{"formula": "hydroxylated monoclinic HfO2(-111), with 2.3 terminal OH and 2.3 bridging OH per nm²", "case": "surface Hf atom (bonded to 6 O, and to O of the adsorbate; 1.5 Å below the adsorbate-free surface's top heavy atom; one of 2 alike) beside intact adsorbed Ti(OiPr)4, coverage 0.57 per nm²", "xc": "HSE06 ΔSCF on r2SCAN+rVV10 geometries", "remark": "its lab check passed, but had no case like this; less sure for a transition metal in a compound", "Hf 4f7/2 core-level shift with respect to the substrate line [eV]": -0.01}